{"compound": "ScB4N5", "space_group": "I-4m2", "method": "r2SCAN", "density [g/cm³]": 3.649, "average distance from each atom to its closest neighbor [angstrom]": 1.639, "lattice parameter a [angstrom]": 2.679, "c-axis lattice parameter [angstrom]": 20.06, "mean distance between the boron site and the 4 closest atoms [angstrom]": 1.603}
{"compound": "AuCuGa2Se4", "space_group": "I-42m", "method": "r2SCAN", "density [g/cm³]": 6.416, "average distance from each atom to its closest neighbor [angstrom]": 2.434, "lattice parameter a [angstrom]": 5.641, "c-axis lattice parameter [angstrom]": 11.64, "average distance from Se to its 4 nearest neighbors [angstrom]": 2.471}
{"compound": "SrPtP", "space_group": "P6₃/mmc", "method": "r2SCAN", "density [g/cm³]": 7.895, "average distance from each atom to its closest neighbor [angstrom]": 2.669, "lattice parameter a [angstrom]": 4.094, "c-axis lattice parameter [angstrom]": 9.092, "mean distance between the platinum site and the 3 closest atoms [angstrom]": 2.364}
{"compound": "ordered Zn₀.₂₅Cd₀.₅Hg₀.₂₅Se", "space_group": "Pmm2", "method": "r2SCAN", "density [g/cm³]": 6.125, "average distance from each atom to its closest neighbor [angstrom]": 2.559, "lattice parameter a [angstrom]": 4.245, "b [angstrom]": 8.529, "c-axis lattice parameter [angstrom]": 6.040, "mean distance between the zinc site and the 4 closest atoms [angstrom]": 2.480}
{"compound": "NaInGeO4", "space_group": "I-4", "method": "PBEsol", "density [g/cm³]": 4.031, "average distance from each atom to its closest neighbor [angstrom]": 1.886, "lattice parameter a [angstrom]": 5.377, "c-axis lattice parameter [angstrom]": 7.820, "mean distance between the sodium site and the 4 closest atoms [angstrom]": 2.331}
{"compound": "CaPtCuGe₂", "space_group": "I-4m2", "method": "r2SCAN", "density [g/cm³]": 8.130, "average distance from each atom to its closest neighbor [angstrom]": 2.626, "lattice parameter a [angstrom]": 4.215, "c-axis lattice parameter [angstrom]": 10.21, "mean distance between the platinum site and the 4 closest atoms [angstrom]": 2.474}
{"compound": "ScIr₂Ga", "space_group": "Fm-3m", "system": "under biaxial strain of -1% in the (110) plane", "method": "r2SCAN", "density [g/cm³]": 13.99, "average distance from each atom to its closest neighbor [angstrom]": 2.662, "minimum distance from Ir to its nearest neighbors [angstrom]": 2.661, "maximum first-shell bond length around iridium [angstrom]": 2.698, "out-of-plane strain normal to (110) [%]": 0.781}
{"compound": "magnesium molybdate", "space_group": "C2/c", "method": "r2SCAN", "density [g/cm³]": 4.498, "average distance from each atom to its closest neighbor [angstrom]": 1.840, "b [angstrom]": 5.712, "c-axis lattice parameter [angstrom]": 4.819}
{"compound": "CsKTiF6", "space_group": "P312", "method": "r2SCAN", "density [g/cm³]": 2.834, "average distance from each atom to its closest neighbor [angstrom]": 2.087, "lattice parameter a [angstrom]": 6.255, "mean distance between the titanium site and the 6 closest atoms [angstrom]": 1.877}
{"compound": "LiScNiSn", "space_group": "F-43m", "method": "PBEsol", "density [g/cm³]": 6.251, "average distance from each atom to its closest neighbor [angstrom]": 2.704, "lattice parameter a [angstrom]": 6.246, "mean distance between the tin site and the 8 closest atoms [angstrom]": 2.704}
{"compound": "HgIn4Sb4Se", "space_group": "R3m", "method": "r2SCAN", "density [g/cm³]": 5.948, "average distance from each atom to its closest neighbor [angstrom]": 2.768, "lattice parameter a [angstrom]": 4.608, "c-axis lattice parameter [angstrom]": 55.83, "mean distance between the antimony site and the 4 closest atoms [angstrom]": 2.822}
{"compound": "niobium monoxide", "space_group": "Pm-3m", "system": "under biaxial strain of +3% in the (110) plane", "method": "r2SCAN", "density [g/cm³]": 6.955, "average distance from each atom to its closest neighbor [angstrom]": 2.120, "minimum distance from O to its nearest neighbors [angstrom]": 2.120, "maximum first-shell bond length around oxygen [angstrom]": 2.172, "out-of-plane strain normal to (110) [%]": -2.030, "measured": "unstrained NbO (NaCl-related, Pm-3m): density 7.27 g/cm³"}
{"compound": "Cd₃SSeTe", "space_group": "Imm2", "method": "r2SCAN", "density [g/cm³]": 5.382, "average distance from each atom to its closest neighbor [angstrom]": 2.645, "lattice parameter a [angstrom]": 4.394, "b [angstrom]": 4.395, "c-axis lattice parameter [angstrom]": 18.40, "mean distance between the cadmium site and the 4 closest atoms [angstrom]": 2.683}
{"compound": "W₂NbC₂Si", "space_group": "Amm2", "method": "r2SCAN", "density [g/cm³]": 11.29, "average distance from each atom to its closest neighbor [angstrom]": 2.273, "lattice parameter a [angstrom]": 2.846, "b [angstrom]": 2.905, "c-axis lattice parameter [angstrom]": 18.23, "mean distance between the niobium site and the 2 closest atoms [angstrom]": 2.226}
{"compound": "strontium disulfide", "space_group": "Immm", "method": "HSE06", "density [g/cm³]": 3.143, "average distance from each atom to its closest neighbor [angstrom]": 2.416, "lattice parameter a [angstrom]": 5.236, "b [angstrom]": 5.329, "c-axis lattice parameter [angstrom]": 5.746, "mean distance between the strontium site and the 8 closest atoms [angstrom]": 3.076}
{"compound": "VAu", "space_group": "Cmmm", "method": "r2SCAN", "density [g/cm³]": 13.44, "average distance from each atom to its closest neighbor [angstrom]": 2.526, "lattice parameter a [angstrom]": 6.274, "b [angstrom]": 7.159, "c-axis lattice parameter [angstrom]": 2.729, "mean distance between the gold site and the 13 closest atoms [angstrom]": 2.856}
{"compound": "TiAl₂", "space_group": "P6/mmm", "method": "PBEsol", "density [g/cm³]": 3.571, "average distance from each atom to its closest neighbor [angstrom]": 2.637, "lattice parameter a [angstrom]": 4.344, "c-axis lattice parameter [angstrom]": 2.898, "mean distance between the titanium site and the 14 closest atoms [angstrom]": 2.897, "measured": "TiAl2 (I41/amd): density 3.512 g/cm³ (X-ray density)"}
{"compound": "Ti₆RuTe₂", "space_group": "P-62m", "method": "r2SCAN", "density [g/cm³]": 6.667, "average distance from each atom to its closest neighbor [angstrom]": 2.680, "lattice parameter a [angstrom]": 7.346, "c-axis lattice parameter [angstrom]": 3.429, "mean distance between the ruthenium site and the 6 closest atoms [angstrom]": 2.506}
{"compound": "V₂Ru₃In", "space_group": "P4/mmm", "method": "r2SCAN", "density [g/cm³]": 9.947, "average distance from each atom to its closest neighbor [angstrom]": 2.590, "lattice parameter a [angstrom]": 3.005, "c-axis lattice parameter [angstrom]": 9.614, "mean distance between the indium site and the 14 closest atoms [angstrom]": 2.972}
{"compound": "Nb₂VS₃", "space_group": "R32", "method": "r2SCAN", "density [g/cm³]": 6.187, "average distance from each atom to its closest neighbor [angstrom]": 2.468, "lattice parameter a [angstrom]": 5.644, "c-axis lattice parameter [angstrom]": 9.719, "average distance from Nb to its 6 nearest neighbors [angstrom]": 2.492, "average distance from V to its 6 nearest neighbors [angstrom]": 2.465}
{"compound": "gallium monofluoride", "space_group": "Imma", "method": "rVV10", "density [g/cm³]": 4.181, "average distance from each atom to its closest neighbor [angstrom]": 2.026, "lattice parameter a [angstrom]": 4.356, "b [angstrom]": 4.861, "c-axis lattice parameter [angstrom]": 6.658, "mean distance between the fluorine site and the 2 closest atoms [angstrom]": 2.147}
{"compound": "CuMn₂InS₄", "space_group": "I-42m", "method": "HSE06", "density [g/cm³]": 3.957, "average distance from each atom to its closest neighbor [angstrom]": 2.388, "lattice parameter a [angstrom]": 5.579, "c-axis lattice parameter [angstrom]": 11.23, "mean distance between the sulfur site and the 4 closest atoms [angstrom]": 2.422}
{"compound": "Rb₂HfBr₆", "space_group": "Fm-3m", "method": "HSE06", "density [g/cm³]": 4.262, "average distance from each atom to its closest neighbor [angstrom]": 2.881, "lattice parameter a [angstrom]": 10.89, "average distance from the Br site to its first coordination shell [angstrom]": 2.604}
{"compound": "TiNbGa₂", "space_group": "P4/mmm", "method": "r2SCAN", "density [g/cm³]": 7.349, "average distance from each atom to its closest neighbor [angstrom]": 2.805, "lattice parameter a [angstrom]": 3.966, "c-axis lattice parameter [angstrom]": 4.025, "mean distance between the gallium site and the 12 closest atoms [angstrom]": 2.818}
{"compound": "Y₄PNS₂", "space_group": "P2/m", "method": "r2SCAN", "density [g/cm³]": 4.827, "average distance from each atom to its closest neighbor [angstrom]": 2.624, "lattice parameter a [angstrom]": 6.620, "b [angstrom]": 3.803, "c-axis lattice parameter [angstrom]": 6.716, "β (conventional cell) [degrees]": 109.0}
{"compound": "SrPdAg₄", "space_group": "F-43m", "method": "r2SCAN", "density [g/cm³]": 8.609, "average distance from each atom to its closest neighbor [angstrom]": 2.922, "lattice parameter a [angstrom]": 7.844, "mean distance between the strontium site and the 16 closest atoms [angstrom]": 3.289}
{"compound": "Zn₂N", "space_group": "Pnnm", "method": "r2SCAN", "density [g/cm³]": 6.603, "average distance from each atom to its closest neighbor [angstrom]": 2.089, "lattice parameter a [angstrom]": 4.627, "b [angstrom]": 5.002, "c-axis lattice parameter [angstrom]": 3.147, "mean distance between the zinc site and the 3 closest atoms [angstrom]": 2.110}
{"compound": "Cs₂RbGaF₆", "space_group": "Fm-3m", "method": "r2SCAN", "density [g/cm³]": 4.632, "average distance from each atom to its closest neighbor [angstrom]": 2.251, "lattice parameter a [angstrom]": 9.154, "mean distance between the gallium site and the 6 closest atoms [angstrom]": 1.902, "measured": "a = 9.129 Å (cubic Fm-3m)"}
{"compound": "YIn₃Cu₄O₈", "space_group": "R-3m", "method": "r2SCAN", "density [g/cm³]": 5.971, "average distance from each atom to its closest neighbor [angstrom]": 1.924, "lattice parameter a [angstrom]": 6.736, "c-axis lattice parameter [angstrom]": 17.31, "average distance from Y to its 6 nearest neighbors [angstrom]": 2.265, "average distance from In to its 6 nearest neighbors [angstrom]": 2.197}
{"compound": "NiCo₂Ga₃", "space_group": "P4/mmm", "method": "PBEsol", "density [g/cm³]": 9.200, "average distance from each atom to its closest neighbor [angstrom]": 2.468, "lattice parameter a [angstrom]": 2.781, "c-axis lattice parameter [angstrom]": 9.002, "mean distance between the nickel site and the 8 closest atoms [angstrom]": 2.494}
{"compound": "TiZrMoSi₆", "space_group": "P2", "method": "r2SCAN", "density [g/cm³]": 5.108, "average distance from each atom to its closest neighbor [angstrom]": 2.554, "lattice parameter a [angstrom]": 4.768, "b [angstrom]": 6.592, "c-axis lattice parameter [angstrom]": 4.783, "β (conventional cell) [degrees]": 119.2}
{"compound": "SnPb₃S₃Se", "space_group": "Cm", "method": "PBEsol", "density [g/cm³]": 7.370, "average distance from each atom to its closest neighbor [angstrom]": 2.916, "lattice parameter a [angstrom]": 13.86, "b [angstrom]": 4.178, "c-axis lattice parameter [angstrom]": 7.237, "β (conventional cell) [degrees]": 100.0}